Computed values

PBEsol0 predicts that the Ca(Sc) defect (next to 6 Cl) in Sc₇NiCl₁₂ [R3̄] (1 in 14) has a net μ_spin per cell of 1 Bohr magnetons and a largest local magnetic moment (spin contribution) of 0.670 Bohr magnetons.
r²SCAN predicts that the neutral V(La) defect (next to 3 S and 3 Te) in La₈GeTe₄S₃ [R3̄m] (32-atom cell) has a mean radial displacement of the defect's first coordination shell (positive outward) of 0.064 Å and a maximum change in position of a host atom of 0.156 Å.
PBEsol predicts that Sc₃PdO [Cmcm] has a min. optical phonon freq. at Γ (imag. as negative) of 85.74 cm⁻¹.
v2-sregTM predicts that Ga substituting for Al (site 1 of 2) in TiCoAl [P63/mmc] (1 in 12) (remark: doubtful: the average over energy may be far from the value at the Fermi level itself, and can even change the other way) has a D(E) averaged from about 0.4 eV below to about 0.4 eV above EF of 0.383 states/eV per atom.
HSE06 gives a (10-10) film of MgSc2B6 (about 14 Å thick ({11-20} on the underlying hexagonal axes)) (remark: doubtful) a WF of 3.8 eV.
r²SCAN predicts that the neutral Al(Pd) defect (8-fold site) in Mg₃Pd₄Al₂ [P3̄m1] (36-atom cell) has a mean radial displacement of the defect's first coordination shell (positive outward) of 0.066 Å and a maximum change in position of a host atom of 0.261 Å.
r²SCAN gives the neutral V(N) defect (site 1 of 2) in Hf₈Al₄CN₃ [P3̄m1] (48-atom cell) a mean radial displacement of the defect's first coordination shell (positive outward) of 0.051 Å and a maximum change in position of a host atom of 0.065 Å.
r²SCAN+SOC predicts that the (1 0 0) surface plane of BeZn₄Se₃Te₂ [Imm2] (8.1 Å film) (remark: doubtful: it includes the strain energy of another functional's geometry) has a surface energy per unit area of 0.3 J/m².